Computed values

According to r2SCAN + Kubo-Greenwood on PBEsol geometries, random substitution of iridium by molybdenum in Ir (space group Fm-3m, #225) (5.8 defects per 100 lattice sites, static lattice, directionally averaged) (remark: spin-orbit coupling, which is left out, would probably raise it) has a ρ_res of 11.6 uOhm cm and a specific residual resistivity of the defects ρ0/c of 2.0 μΩ cm per % of sites.
At the PBEsol + Kubo-Greenwood level, random substitution of aluminum by zinc in CuAl2 (space group I4/mcm, #140) (6.2 defects per 100 lattice sites, i.e. 9% of the Al sublattice, static lattice, directionally averaged) (remark: may be somewhat high, as the method gives the perfect crystal a resistivity too) shows a ρ_res of 3.7 uOhm cm and a specific residual resistivity of the defects ρ0/c of 0.60 μΩ cm per % of sites.